DFT results

* trigonal Cd4SSeTe2 (P3m1, trigonal): Stillinger-Weber (force field) volume 30 Å³ per atom
* trigonal Ge3Ga3Sb3Se2S (P31m, trigonal): r²SCAN+D3(BJ)-ATM electron effective mass 0.20 electron masses